* indium zinc oxide (amorphous, 1 In per 3 Zn), Zn atom (bonded to 4 O; to 5 O without the defect; 2.22 Å from the defect) at an O vacancy (charge 0; the missing O was bonded to 2 In and 2 Zn; nearest metals Zn at 1.6 Å, In at 2.0 Å, Zn at 2.2 Å, In at 2.6 Å and Zn at 2.7 Å): r2SCAN (remark: not checked against measurements; a learned potential made the glass; it may ionize in a larger cell; with the core hole its sign may differ) initial-state ΔBE(Zn 1s) vs. the Zn mean in the defect-free film 0.49 eV, ΔE$_{B}$(Zn 1s, initial state) with respect to the same site in the defect-free cell 0.29 eV
* a-InGaZnO$_{4}$, Zn atom (bonded to 4 O; 3.82 Å from the defect) at interstitial H (charge -1; as a hydroxyl; nearest metals Zn at 2.4 Å, Ga at 2.4 Å, Zn at 2.7 Å, In at 3.1 Å and In at 3.3 Å): r2SCAN (remark: not checked against measurements; a learned potential made the glass; metals trap two of the electrons, and in HSE06 such forms are almost never as stable as charge +1; includes a lasting rearrangement of the glass; without the cell's charged background, about 0.2 eV higher per unit of positive charge; with the core hole its sign may differ) initial-state ΔBE(Zn 1s) vs. the Zn mean in the defect-free film -0.36 eV, ΔE$_{B}$(Zn 1s, initial state) with respect to the same site in the defect-free cell 0.00 eV